{"formula": "lithium-doped ZnSe (F-43m) with a dopant concentration of 3.4×10²⁰ atoms/cm³ (1.56% of the zinc replaced)", "case": "periodically repeated neutral dopants, lattice constants fixed at the undoped r2SCAN values, no SOC", "xc": "r2SCAN meta-GGA", "remark": "the same calculation in HSE06 missed its lab check", "upward shift of the absorption onset energy [eV]": 0.202, "optical (conductivity) effective mass of holes [m_0]": 0.708, "unscreened plasma energy ħω_p [eV]": 0.818}